## SrAg₆In₄ [P3, no. 143], Tl incorporated on the In sublattice (Tl_In) (11-fold site), 1 of 12 replaced
AM05 results
density of states within about 0.4 eV of the Fermi energy: 0.387 states/eV per atom